First-principles data

compound & symmetry & system & functional & remark & calculated widest DOS gap near the Fermi level E_F [eV] \\
\hline
Al2PAs & P3m1 & neutral As vacancy, under +1.2% of biaxial strain in the (0001) plane, 36-atom cell & DFT (r2SCAN) & doubtful & 1.123 \\